Simulation summary

crystal	symmetry	case	functional	remark	result
CeCoGa	C2/m	(1 0 0) face, Ga-terminated, with Ce beneath	r2SCAN meta-GGA	-	tensile surface stress averaged over directions 2.1 N/m
Ge-I	-	complex formed by a substitutional Al atom and a substitutional N atom	r2SCAN meta-GGA	-	transition level above valence band (0/-2) 0.32 eV
Heusler ScNi2Ga	-	(1 1 0) face, ScNi2Ga-terminated, with ScNi2Ga beneath	r2SCAN meta-GGA	-	work function 3.91 eV
BiI2Cl	C2/m	-	r2SCAN+rVV10	-	layer ionisation energy 6.85 eV; layer electron affinity 3.93 eV; layer thickness between outermost nuclei 3.67 Å; layer spacing in the crystal 6.87 Å; shortest contact between layers 4.06 Å
AgGeSiP3	Cm	Al on Ge's site	HSE06 hybrid DFT	-	transition level above valence band (0/-1) 0.04 eV; transition level below conduction band (0/-1) 0.27 eV
YScO2S	P4mm	(1 0 0) face, terminated by half a layer of YO, with ScOS beneath	r2SCAN meta-GGA	-	surface energy 1.22 J/m2
rock-salt BaS	Fm-3m	O on S's site	r2SCAN+rVV10 with HSE06 band edges	-	emission width at 300 K (electron capture at charge +1) 0.44 eV
Ga7Se10	R32	As dopant on a Se site, site 18f at 0.03 0.47 0.39	r2SCAN+rVV10 with HSE06 band edges	-	unpaired electrons (charge +1) 0.00; unpaired electrons (charge 0) 1; unpaired electrons (charge -1) 0.00
Cs2WO4	Pnma	(0 0 1) face, Cs-terminated, with 2 O beneath, from the bulk band edges	r2SCAN meta-GGA	-	ionization energy 5.71 eV
Ca4Al2Si2O11	C2	self-trapped electron	r2SCAN meta-GGA	-	trapping energy 0.67 eV; level below conduction band 3.47 eV; distortion energy 2.80 eV
marcasite-type RuSb2	Pnnm	Ge on Sb's site	HSE06 hybrid DFT	further charges may be stable	transition level above valence band (+1/-1) 0.15 eV; transition level below conduction band (+1/-1) 0.34 eV
beta-Si3N4	-	complex formed by a Hf dopant on a Si site and a missing N atom	HSE06 hybrid DFT	-	metastable transition level above valence band (+3/+2) 0.42 eV; metastable transition level below conduction band (+3/+2) 5.36 eV; metastable transition level above valence band (+2/+1) 0.13 eV; metastable transition level below conduction band (+2/+1) 5.65 eV
NaY(PO4)F	C2/m	(1 1 0) face, F-terminated, with O beneath, from the bulk band edges	r2SCAN meta-GGA	-	ionization energy 7.08 eV
MgPd2	Pnma	neutral missing Mg atom, Mg-rich	r2SCAN meta-GGA	-	formation energy 3.00 eV
bulk 2H-MoS2	-	O diffusing interstitially, q=0	CCSD(T) embedded in RPA+	The program warned of gap_may_close; this method missed its lab check	migration barrier (within the (0 0 1) plane) 1.72 eV
Li2AgSn	F-43m	(1 0 0) face, LiSn-terminated, with LiAg beneath and, on the other side, LiAg-terminated, with LiSn beneath	r2SCAN meta-GGA	-	mean surface energy 0.92 J/m²; mean tensile surface stress averaged over directions 0.5 N/m